Calculated properties

[r2SCAN] 2H-WSe2, Ta_W-N_Se complex, 2H structure, lattice parameters fixed at measured values, net charge 0: average partial charge from Bader analysis of 2 selenium atoms 4.2 Å away from the defect center = -0.55 e, q_Bader(W) for one atom 4.2 Å from the defect center = 1.10 e